Simulation summary

W3MoTe2Se6 (space group P-6m2, no. 187) | r2SCAN and r2SCAN+rVV10 | static relative permittivity: 13.4
LiB6C (space group Amm2, no. 38) | HSE | electronic dielectric constant: 6.74 | optical index n: 2.60 | double refraction: 0.422 | reflectivity below the band gap: 0.197 | electronic part of the polarisability (α_el): 9.31 Å³ per formula unit
ScSbO4 (space group Cmmm, no. 65), at 600 K | r²SCAN | median speed of the phonons responsible for heat conduction along the hardest heat-flow direction: 2.7 km/s | median phonon scattering time for heat-carrying modes in the direction of poorest heat conduction: 5.7 ps
TbAsSe (space group Pnma) | r²SCAN | cell volume per atom: 22.5 Å3/atom
ungemachite (K3Na8Fe(NO3)2(SO4)6·6H2O) | r2SCAN+U+rVV10 and HSE06 | highest polar LO phonon frequency: 3557 1/cm
alpha-Mg2V2O7 | r²SCAN | square root of the per-axis mean-square displacement (MSD) of Mg at 0 K: 0.051 Å | square root of the per-axis mean-square displacement (MSD) of V at 0 K: 0.038 Å | square root of the per-axis mean-square displacement (MSD) of O at 0 K: 0.058 Å
AgBi2S3Cl (space group P21/m, no. 11) | r2SCAN + spin-orbit coupling (remark: The undoped crystal's own electrons and holes change the coefficient by 10 μV/K or more up to 10¹⁸ per cm³ at 600 K and up to 10¹⁹ at 900 K, and the second set's often at heavier doping and lower temperature too. Those values hang on the gap, and on giving electrons and holes the same relaxation time. r2SCAN usually makes a gap too narrow. HSE06 gives these bands a gap of 1.16 eV) | undoped Seebeck coefficient α at 600 K (scattering rate ∝ DOS): -550 μV K⁻¹ | undoped Seebeck coefficient α at 900 K (scattering rate ∝ DOS): -323 μV K⁻¹
cubic Zn2Ti3O8 | r²SCAN | phonon contribution to the Helmholtz free energy (T = 50 K): 70 meV/atom | phonon contribution to the Helmholtz free energy (T = 100 K): 69 meV/atom | phonon contribution to the Helmholtz free energy (T = 200 K): 62 meV/atom | phonon contribution to the Helmholtz free energy (T = 298 K): 47 meV/atom | phonon contribution to the Helmholtz free energy (T = 600 K): -33 meV/atom | phonon contribution to the Helmholtz free energy (T = 1000 K): -195 meV/atom
Ba2AlTe4 (space group P21/m, no. 11) | r2SCAN + spin-orbit coupling (remark: The undoped crystal's own electrons and holes change the coefficient by 10 μV/K or more up to 10²⁰ per cm³ at 300 K, up to 10²¹ at 600 K and up to 10²¹ at 900 K, and the second set's often at heavier doping and lower temperature too. Those values, of which some even have their sign reversed, hang on the overlap, and on giving electrons and holes the same relaxation time. r2SCAN can close a real gap. HSE06 gives these bands no gap) | 300 K conductivity-to-relaxation-time ratio (undoped): 180 ×10¹⁸ per Ω m s | 600 K conductivity-to-relaxation-time ratio (undoped): 180 ×10¹⁸ per Ω m s | 900 K conductivity-to-relaxation-time ratio (undoped): 180 ×10¹⁸ per Ω m s
pyrochlore AgSbO3 | r2SCAN + spin-orbit coupling (remark: The undoped crystal's own electrons and holes change the coefficient by 10 μV/K or more up to 10¹⁸ per cm³ at 600 K and up to 10¹⁹ at 900 K, and the second set's often at heavier doping and lower temperature too. Those values, of which some even have their sign reversed, hang on the gap, and on giving electrons and holes the same relaxation time. r2SCAN usually makes a gap too narrow. HSE06 gives these bands a gap of 2.00 eV; The holes are so heavy that they may hop rather than move in bands, which the calculation assumes) | intrinsic carrier conc. (T = 600 K): 4.3e+16 per cm³ | intrinsic carrier conc. (T = 900 K): 1.2e+18 per cm³
laurionite-type Pb(OH)Br, n-type carriers | HSE06 + spin-orbit coupling | thermopower S with 1e+18 carriers/cm³ at 900 K: -720 μV K⁻¹ | thermopower S with 1e+19 carriers/cm³ at 900 K: -522 μV K⁻¹ | thermopower S with 1e+20 carriers/cm³ at 900 K: -326 μV K⁻¹ | thermopower S with 1e+21 carriers/cm³ at 900 K: -142 μV K⁻¹
La3Ni4Si4 (space group Immm, no. 71) | r²SCAN | high-energy cut-off of the phonon spectrum: 43 meV